Formula	Space group	Case	Method	Remark	Result	measured
ZrRh₅	No. 10	-	DFT-HSE06	-	calculated E_g 0.00 eV	-
ZrSn2Te6	P-31m	-	BEEF-vdW	doubtful: it relaxed to a cell whose proportions differ from the given one's by over 8%	softest optical mode frequency at q = 0 (negative if unstable) 12.14 cm-1	-
Zr₃V₃Au₂	No. 155	-	SCAN+rVV10	doubtful: it includes the strain energy of another functional's geometry	energy of mixing ΔE_mix (reference states: V₃Au and Zr₃Au, both in space group Pm-3n) 68.47 meV per atom	-
NbRuPd	No. 194	-	vdW-DF-cx	-	enthalpy of formation -0.19 eV atom⁻¹	-
AgGaGeSe4	I-4	on the lattice of AgGaSiSe4	DFT-PBEsol	doubtful	⟨ε_∞⟩ 9.887; n_avg (long-wavelength limit, mean over directions) 3.144	-
RbNaZnSe₂	No. 119	-	TPSS	doubtful: it includes the strain energy of another functional's geometry	enthalpy of formation -0.93 eV atom⁻¹	-
Ag₂CaSnSe₄	No. 121	-	DFT-HSE06	-	calculated lowest direct bandgap 1.578 eV; harmonic average of the effective mass of holes over crystal directions 0.460 m0	-
GeSn₂	No. 156	-	SevenNet-0 (machine-learned potential)	-	softest optical mode frequency at q = 0 (negative if unstable) 20.17 cm-1	-
MgLaAuGe₂	No. 119	-	DFT-HSE06	-	bulk elastic modulus 80 GPa	-
NaMgSb	No. 216	-	DFT-PBEsol	doubtful	static k value 14.0	-
Ca₂Cu₂AsSb	No. 187	+1.2% (10-10) biaxial strain	MACE-MPA-0 (machine-learned potential)	-	softest optical mode frequency at q = 0 (negative if unstable) 57.89 cm-1	-
Li₂TlAsI₆	No. 148	+2% uniaxial deformation along [0001]	DFT-HSE06	-	calculated E_g 2.71 eV	-
GaAl₃As₃Sb	No. 8	-	GFN1-xTB (tight binding)	-	volume 23.2 A^3/atom	-
ErFe₂Si₂	No. 139	+1% (001) biaxial strain	WC	-	magnetic moment 0.62 μ_B/atom	-
CdAlPSe	No. 160	-	DFT-r2SCAN	-	volume 23.9 A^3/atom	-
Ag₃VTe₄	No. 215	+2% (110) biaxial strain	DFT-HSE06	without LO-TO splitting	top zone-centre optical mode 272 cm-1	-
Sr4GeTeI2	P2/m	-	r2SCAN+D3(BJ)	-	calculated E_g 0.39 eV	-
Co₂NiRu₅	No. 139	-	SevenNet-0 (machine-learned potential)	-	modulus of rigidity (Hill average) 29.89 GPa; isotropic Young's modulus in the Voigt–Reuss–Hill (VRH) scheme 86.19 GPa; ω_max(Γ) of the simulation cell 234.4 cm-1; energy of mixing ΔE_mix (reference states: CoNi₃ and CoRu₃, both in space group P4/mmm) -13.30 meV per atom; Poisson's ratio (Voigt–Reuss–Hill average) 0.442; speed of sound (longitudinal, polycrystalline) 5.054 km/s	-
TiGa	No. 62	-	DFT-HSE06	-	calculated E_g 0.00 eV	-
Re₃Ru₅	No. 187	-	DFT-PBEsol	-	volume 13.8 A^3/atom	-
Na₂Ag₂Al	No. 71	-	DFT-PBEsol	-	calculated E_g 0.00 eV	-
MgPt6Pd	Fm-3m	-	DFT-HSE06	-	modulus of rigidity (Hill average) 67.79 GPa; isotropic Young's modulus in the Voigt–Reuss–Hill (VRH) scheme 185.1 GPa; elastic modulus C11 295.5 GPa; elastic modulus C12 196.3 GPa; elastic modulus C44 83.57 GPa; Poisson's ratio (Voigt–Reuss–Hill average) 0.365	-
CsKNaP	No. 164	-	DFT-PBEsol	doubtful: it relaxed to a cell whose proportions differ from the given one's by over 8%	bulk elastic modulus 10 GPa	-
PbSbTe₃	No. 11	-	HSE12+SOC	-	calculated E_g 0.00 eV	-
CuAsS	No. 164	fixed CuAsSe cell	DFT-PBEsol	-	average DOS within approximately ±0.2 eV of the Fermi level 0.305 states/eV per atom	-
Cd2Hg2STe3	P3m1	-	DFT-PBEsol	-	volume 31.9 A^3/atom	-
chalcopyrite silver aluminum selenide	-	+1% uniaxial deformation along [001]	DFT-r2SCAN	-	softest optical mode frequency at q = 0 (negative if unstable) 28.37 cm-1; ⟨ε_∞⟩ 6.101; n_avg (long-wavelength limit, mean over directions) 2.470	unstrained AgAlSe2 (chalcopyrite, I-42d): refractive index 2.47
Nb₂MoZn	No. 123	-	HSEsol	-	volume 16.0 A^3/atom	-
Ti₂GeAsTe₂	No. 115	-	PBEsol+DMFT	-	largest paramagnetic-state d-shell local moment at long times 0.115 μB; instantaneous d-shell moment (maximum over sites) 1.613 μB; mass enhancement factor 1.155	-
InAlPAs	No. 156	uniaxial strain ∥ [1-100]: -4.5%, transverse dimensions constant	DFT-HSE06	-	calculated E_g 1.79 eV	-
In₂SeI₄	No. 139	-	DFT (LDA)	-	enthalpy of formation -0.49 eV atom⁻¹	-
BaCd₂O₃	No. 164	-	DFT-r2SCAN	-	calculated E_g 1.35 eV	-